compound; case; functional; remark; result
amorphous mixed oxide of indium, gallium and zinc in the atomic proportions 1:4:1; O atom (of those within 4 Å) whose 1s level changes most at interstitial H (charge -1); LAK ΔSCF on r2SCAN geometries; "not checked against measurements; a learned potential made the glass; some sites include a lasting rearrangement of the glass; most sites probably have a lower form"; scatter (1σ) of the core-level O 1s binding-energy shift (over 32 sites) 0.40 eV
a-GaZnO (Ga:Zn = 1:5); hydroxyl's O at an O vacancy holding two H (charge +2); LAK ΔSCF on r2SCAN geometries; "a learned potential made the glass; some sites include a lasting rearrangement of the glass"; scatter (1σ) of the core-level O 1s binding-energy shift (over 7 sites) 0.36 eV
a-GaZnO (Ga:Zn = 1:2); "hydroxyl's O at interstitial H (charge -1; with two electrons trapped on metals)"; HSE06 ΔSCF on r2SCAN geometries; "a learned potential made the glass; some sites may ionize in a larger cell; some sites aren't minima in HSE06; most sites include a lasting rearrangement of the glass; most sites are probably less stable than at charge +1"; scatter (1σ) of the core-level O 1s binding-energy shift (over 32 sites) 0.57 eV
amorphous mixed oxide of indium, gallium and zinc in the atomic proportions 2:3:1; "O atom (of those within 4 Å) whose 1s level changes most at an O vacancy holding one H (charge -1; with two electrons trapped on metals)"; LAK ΔSCF on r2SCAN geometries; "not checked against measurements; a learned potential made the glass; some sites may ionize in a larger cell; some sites aren't minima in HSE06; some sites include a lasting rearrangement of the glass; most sites are probably less stable than at charge +1"; scatter (1σ) of the core-level O 1s binding-energy shift (over 30 sites) 0.53 eV
amorphous mixed oxide of indium, gallium and zinc in the atomic proportions 1:3:6; "hydroxyl's O at interstitial H (charge -1; with two electrons trapped on metals)"; HSE06 ΔSCF on r2SCAN geometries; "a learned potential made the glass; some sites may ionize in a larger cell; some sites include a lasting rearrangement of the glass; most sites are probably less stable than at charge +1"; scatter (1σ) of the core-level O 1s binding-energy shift (over 32 sites) 0.60 eV
a-InZnO (In:Zn = 1:1); O atom (of those within 4 Å) whose 1s level changes most at an O vacancy holding one H (charge +1); HSE06 ΔSCF on r2SCAN geometries; "not checked against measurements; a learned potential made the glass; some sites aren't minima in HSE06; some sites include a lasting rearrangement of the glass"; scatter (1σ) of the core-level O 1s binding-energy shift (over 21 sites) 0.23 eV